DFT results

Crystal & Case & Method & Remark & Cl–Zr interatomic distance in the final state for the intended bonding pair [Å] \\
\hline
fluorine-terminated m-ZrO$_2$($\bar{1}$11) with a F surface density of 18.0 nm⁻² & ligand transfer F* + SnCl4 → Cl* + SnFCl3, which hands Cl to a top Zr atom (originally bonded to 5 F and 3 O), A = 1.33 nm² per surface cell & r²SCAN+rVV10 & the ligand ends on another atom; the starting site has a lower form; the surface is metastable, as it has a lower form & 4.30 \\